DFT results

Q: What does r²SCAN+rVV10 give for Sr2CaSnO (space group P4/mmm)?
A: The nearest neighbours (Ca–O) is 2.45 Å, the nearest neighbours (Sr–O) is 2.54 Å and the nearest neighbours (Sr–Sn) is 3.53 Å.

Q: What does r2SCAN give for HfCu2Ga3 (space group Cmmm)?
A: The nearest neighbours (Cu–Cu) is 2.50 Å, the nearest neighbours (Cu–Ga) is 2.60 Å and the nearest neighbours (Hf–Ga) is 2.75 Å.

Q: What does r2SCAN give for InTiIrO₆ (indium titanium iridium oxide) (space group P4₂nm)?
A: The nearest neighbours (Ir–O) is 1.92 Å, the nearest neighbours (Ti–O) is 1.95 Å and the nearest neighbours (In–O) is 2.10 Å.

Q: What does r²SCAN+rVV10 give for Ca₃CdBr₆Cl₂ (space group C2/m)?
A: The nearest neighbours (Ca–Cl) is 2.75 Å and the nearest neighbours (Cd–Br) is 2.76 Å.

Task: estimate the r²SCAN+rVV10 result for LiBaLaCl6 (space group P-31c).
Answer: nearest neighbours (Li–Cl) 2.59 Å, nearest neighbours (La–Cl) 2.79 Å and nearest neighbours (Ba–Cl) 3.07 Å

Q: What does r2SCAN give for ScMnCu4Ga2 (space group P4/mmm)?
A: The nearest neighbours (Cu–Ga) is 2.57 Å, the nearest neighbours (Mn–Cu) is 2.57 Å and the nearest neighbours (Sc–Cu) is 2.66 Å.

Task: estimate the r²SCAN+U result for KSrCrO₄ (potassium strontium chromium oxide) (space group Pnma).
Answer: nearest neighbours (Cr–O) 1.68 Å, nearest neighbours (Sr–O) 2.54 Å and nearest neighbours (K–O) 2.58 Å

Task: estimate the r2SCAN result for ThB4 (space group P4/mbm).
Answer: nearest neighbours (B–B) 1.66 Å and nearest neighbours (Th–B) 2.78 Å

Task: estimate the r2SCAN result for the Ni-Pt-Au compound Ni₃Pt₂Au (space group P4/mmm).
Answer: nearest neighbours (Ni–Pt) 2.60 Å and nearest neighbours (Ni–Au) 2.70 Å

Q: What does r2SCAN give for Ag₂SO₄ (space group Fd-3m)?
A: The nearest neighbours (S–O) is 1.49 Å and the nearest neighbours (Ag–O) is 2.50 Å.

Q: What does r²SCAN+rVV10 give for Na₂YGaCl₆ (sodium yttrium gallium chloride) (space group R3)?
A: The nearest neighbours (Y–Cl) is 2.63 Å, the nearest neighbours (Na–Cl) is 2.73 Å and the nearest neighbours (Ga–Cl) is 2.87 Å.

Task: estimate the r2SCAN result for the Sr-Ag-In compound Sr₂Ag₃In (space group Cm).
Answer: nearest neighbours (Ag–In) 2.83 Å, nearest neighbours (Ag–Ag) 2.85 Å and nearest neighbours (Sr–Ag) 3.32 Å

Q: What does r²SCAN+rVV10 give for C₁₀H₁₄O₅ (space group Cc)?
A: The nearest neighbours (C–H) is 1.09 Å and the nearest neighbours (C–O) is 1.21 Å.

Q: What does r2SCAN give for ZrTi₂CuN (zirconium titanium copper nitride) (space group P4/mmm)?
A: The nearest neighbours (Ti–N) is 2.03 Å, the nearest neighbours (Zr–N) is 2.22 Å and the nearest neighbours (Zr–Cu) is 2.88 Å.

Task: estimate the r²SCAN+U+rVV10 result for V₃SBr₆Cl (space group Cm).
Answer: nearest neighbours (V–S) 2.34 Å, nearest neighbours (V–Br) 2.52 Å and nearest neighbours (V–Cl) 2.54 Å

Q: What does r2SCAN give for the Cr-Cu-Sn compound CrCu₄Sn (space group F-43m)?
A: The nearest neighbours (Cu–Cu) is 2.44 Å, the nearest neighbours (Cr–Cu) is 2.87 Å and the nearest neighbours (Cu–Sn) is 2.87 Å.

Q: What does r²SCAN+rVV10 give for Cs₂AgU₂S₆ (cesium silver uranium sulfide) (space group C2/m)?
A: The nearest neighbours (U–S) is 2.66 Å, the nearest neighbours (Ag–S) is 2.83 Å and the nearest neighbours (Cs–S) is 3.45 Å.

Task: estimate the r2SCAN result for NbIr3 (space group P63/mmc).
Answer: nearest neighbours (Ir–Ir) 2.73 Å and nearest neighbours (Nb–Ir) 2.76 Å

Q: What does r2SCAN give for RuGe₂ (ruthenium germanide) (space group C2/m)?
A: The nearest neighbours (Ge–Ge) is 2.41 Å and the nearest neighbours (Ru–Ge) is 2.49 Å.

Task: estimate the r2SCAN result for CaAg₂PuS₄ (calcium silver plutonium sulfide) (space group I-4m2).
Answer: nearest neighbours (Pu–S) 2.72 Å, nearest neighbours (Ag–S) 2.73 Å and nearest neighbours (Ca–S) 2.74 Å

Q: What does r2SCAN give for AgZn (space group Cmcm)?
A: The nearest neighbours (Zn–Zn) is 2.57 Å and the nearest neighbours (Ag–Zn) is 2.69 Å.

Task: estimate the r²SCAN+rVV10 result for C₁₁H₅N₃O₄ (space group P-1).
Answer: nearest neighbours (C–H) 1.08 Å, nearest neighbours (C–N) 1.16 Å, nearest neighbours (O–N) 1.23 Å, nearest neighbours (C–O) 1.34 Å and nearest neighbours (C–C) 1.37 Å

Q: What does r2SCAN give for the Sr-Pd-Sn compound Sr₃Pd₂Sn₃ (space group C2/m)?
A: The nearest neighbours (Pd–Sn) is 2.67 Å, the nearest neighbours (Sr–Pd) is 2.92 Å and the nearest neighbours (Sr–Sn) is 3.41 Å.

Task: estimate the r2SCAN result for the Zn-Ga-Sn compound Zn₆Ga₈Sn (space group R-3).
Answer: nearest neighbours (Zn–Ga) 2.61 Å and nearest neighbours (Ga–Sn) 2.96 Å